Calculated properties

H2O/Co(0001), clean surface, adsorbed as the whole molecule, 1.19 per square nanometre by r²SCAN+rVV10 -> length of the shortest adsorbate-to-surface O-Co bond 2.17 Å, largest change in oxygen-hydrogen bond length on adsorption 0.007 Å
OH on clean CoSi2(111) with a Si-Co-Si trilayer termination, adsorbed as the whole molecule, 0.91 per square nanometre by r²SCAN+rVV10 -> length of the shortest adsorbate-to-surface O-Co bond 2.13 Å, length of the shortest adsorbate-to-surface O-Si bond 1.71 Å, largest change in oxygen-hydrogen bond length on adsorption -0.005 Å